Calculated properties

SnZnSe2 [P63mc], neutral Sn vacancy, 32-atom cell, from the pure elements | OFR2 (remark: doubtful: it includes the strain energy of another functional's geometry) | defect formation energy 1.85 eV